First-principles data

When a Ti atom occupying a Sn lattice site in tetragonal Zn2SnSe4 (I-42m) (1 in 5) is calculated with SevenNet-l3i5 (machine-learned potential), the substitution energy is -1.64 eV.